Computed values

formula & symmetry & case & theory & result \\
\hline
Li4Al4Si3 & Immm & - & DFT (PBEsol) & cell volume per atom 15.7 Å3/atom \\
ThReAl & Imma & - & linear response in PBEsol & electron-phonon coupling parameter λ$_{el}$-ph 0.80 \\
AcTh$_{2}$ & P-3m1 & - & r2SCAN meta-GGA & net magnetization 0.00 Bohr magnetons per atom \\
BaPdH3 & Pm-3m & - & BEEF-vdW & cell volume per atom 13.0 Å3/atom \\
Ba$_{2}$Hg & I4/mmm & - & r2SCAN+rVV10 & width of the hyperbolic energy window 0.00 eV; chroma C* 6; L* 79; a* value 3; color coordinate b* 5; smallest principal value of ħω_p 3.26 eV \\
Sb$_{4}$Te$_{2}$S & R-3m & - & rev-vdW-DF2 & E$_{form}$ -0.13 eV per atom \\
Ra$_{3}$Au & R-3c & - & r2SCAN meta-GGA & cell volume per atom 58.9 Å3/atom \\
Li$_{5}$Al$_{3}$Si$_{2}$P$_{2}$ & P4$_{2}$/nmc & - & HSE06 hybrid DFT & computed minimum direct energy gap 0.95 eV; crystal density 1.95 g/cm³; energy relative to competing phases 23 meV per atom \\
CuTlInGa$_{3}$ & P4/nmm & no spin & r2SCAN meta-GGA & E$_{form}$ -0.02 eV per atom \\
Mg$_{2}$Al$_{2}$Se$_{5}$ & P-3m1 & - & r2SCAN with independent particles and rev-vdW-DF2's gap & ion-clamped dielectric constant within the independent-particle approximation (IPA) 6.42; polarization anisotropy of the absorption onset 0.28 eV \\
sodium lanthanum oxide (NaLaO$_{2}$) & P4/nmm & - & r2SCAN meta-GGA & net magnetization 0.00 Bohr magnetons per atom \\
MoTe$_{4}$I & P-1 & - & the Wannier-Mott model (on r2SCAN's masses and permittivity) & exciton radius in the hydrogenic Wannier-Mott model 19.6 angstrom; exciton binding energy in the hydrogenic Wannier model 0.031 eV \\